K2SnSe3 [#2], neutral K monovacancy (V(K)) (6-fold site), 36 atoms per supercell by r2SCAN+rVV10 => net spin magnetisation per cell 1 μB, maximum spin magnetic moment on a single atom 0.296 μB
SrMg7Al5 [#8], neutral Mg antisite on the Al site (Mg(Al)) (12-fold site), 26 atoms per supercell by r2SCAN => average outward displacement of the defect's nearest neighbors 0.038 Å, maximum host-atom displacement Δr_max 0.064 Å
fluorite-type platinum dialuminide [#225], Si-on-Pt substitution (Si(Pt)), on 1 of 8 sublattice sites by SOGGA => mean density of states in a window of roughly ±0.4 eV centred on E_F 0.336 states/eV per atom
ordered Ta0.875Nb0.125(100) surface [#139], film thickness 4.6 Å by HSE06 (remark: doubtful: it includes the strain energy of another functional's geometry) => E_surf 2.61 J m-2
ordered GaTe0.75S0.25 [#164], Cd-on-Ga substitution (Cd(Ga)) (site 2 of 4), on 1 of 24 sublattice sites by SG4 (remark: doubtful: it includes the strain energy of another functional's geometry) => substitution energy E_sub 0.90 eV
BaPdAg2Ga4(10-10) surface [#166], film thickness 6.3 Å by HSE06 (remark: doubtful: it includes the strain energy of another functional's geometry) => E_surf 0.78 J m-2
ZrTaSi(100) surface [#129], film thickness 5.7 Å by r2SCAN => E_surf 2.56 J m-2
AgAlSnSe4 [#74] by HSE06 => calculated maximum gap around the Fermi energy 0.646 eV, calculated energy gap between occupied and unoccupied states 0.646 eV; vs observed: AgAlSnSe4 (tetragonal): band gap = 1.85 eV
YScB4 [#191], Ca-on-Y substitution (Ca(Y)), on 1 of 9 sublattice sites by r2SCAN+rVV10 => substitution energy E_sub 1.33 eV
TiNbCo8Al2 [#156], neutral Ti antisite on the Al site (Ti(Al)) (next to 3 Al, 12 Co and 1 Ti), 36 atoms per supercell by r2SCAN (remark: doubtful) => mean density of states in a window of roughly ±0.4 eV centred on E_F 1.035 states/eV per atom, near-E_F spin polarization -37.89 %, net spin magnetisation per cell 31.03 μB, maximum spin magnetic moment on a single atom 1.835 μB
Hf3P [#63], neutral H interstitial (H(i)), 24 atoms per supercell by r2SCAN => maximum host-atom displacement Δr_max 0.037 Å
PtCu3 [Pm-3m], Cd substituting for Cu, 1 in 24 by r2SCAN+rVV10 => mean density of states in a window of roughly ±0.4 eV centred on E_F 0.396 states/eV per atom